- subsurface interstitial N under the Cu(111) surface, the most weakly bound atom of an adsorbed layer of 9.9 N atoms/nm² (5 per cell), with the others left on the surface, most stable site 2.15 to 4.3 Å deep: rev-vdW-DF2 (remark: the layer reconstructs the surface, and other reconstructions may be lower; metastable, as a structure with two adatoms bonded lies lower) largest atomic displacement in the host lattice caused by all the cell's nitrogen atoms together 1.44 angstrom, total host strain energy E_strain from all N atoms in the cell 3.18 eV
- atomic F on the Ni-terminated δ-Ni2Si(100) surface, axes b < a < c, the most weakly bound atom of an adsorbed layer of 9.6 F atoms/nm² (5 per cell), with the others left on the surface, most stable site: rev-vdW-DF2 (remark: the layer reconstructs the surface, and other reconstructions may be lower; metastable, as a structure with another adatom moved lies lower) largest atomic displacement in the host lattice caused by all the cell's fluorine atoms together 1.39 angstrom, total host strain energy E_strain from all F atoms in the cell 2.22 eV